DFT results

Calculations on gaseous Nb(O)Et3⁺ (doublet, rearranged, cation of: triethyloxoniobium) with ωB97X-D3(BJ) yield a distance between Nb and O of 1.666 Å and a minimum internuclear distance r_min(Nb–C) of 2.134 Å.